| Compound | System | Theory | Remark | Result |
|---|---|---|---|---|
| ionizing electron–FeF(CO)4 collision in the gas phase that yields the FeF(CO)3 cation, a neutral CO fragment and 2 free electrons | - | B2GP-PLYP-D3(BJ)//ωB97X-D3(BJ) | not checked against measurements | thermodynamic energy threshold E_thr at 0 K 9.08 eV |
| oxygen vacancy (V_O) close to the interface between amorphous Al2O3 and amorphous SiO2 | distance to interface 1 = 4.7 Å, in a-SiO2, Si coordination number 2, E_F − E_VBM(a-Al2O3) = 0, μ from the O2 molecule | HISS | one site in one model; a lower state of another sort isn't counted; not checked against measurements | formation energy (q = +1) 4.51 eV |